compound, system, method, remark, mean Bader charge on La atoms [e], mean Bader charge on Hf atoms [e], mean Bader charge on Zr atoms [e], mean Bader charge on O atoms [e]
polar o-Hf₀.₅Zr₀.₅O₂ with 12.5% of the cations replaced by La and 3.12% of the O sites left vacant as compensation, "lattice-matched to the polar phase's (001) plane under +2% biaxial strain, own minimum-energy orientation, cation disorder from a single Hf₁₄Zr₁₄La₄O₆₂ SQS", r²SCAN+rVV10, the best-oriented polar phase is strongly distorted, 2.16, 2.72, 2.67, -1.36